Calculated properties

Task: estimate the r²SCAN+rVV10 result for Rb₄PaU₃Te₈ (space group R3̄m).
Answer: atomic volume 38.1 Å³ per atom

Task: estimate the DFT (r2SCAN) result for Hf₆Co₇Ga₁₆ (space group Fm3̄m).
Answer: atomic volume 14.6 Å³ per atom

Task: estimate the DFT (r2SCAN) result for Tl2CeNpO6 (space group Fm-3m).
Answer: atomic volume 16.3 Å³ per atom

Task: estimate the DFT (r2SCAN) result for Ti₃MoAl (space group Cmcm).
Answer: atomic volume 16.1 Å³ per atom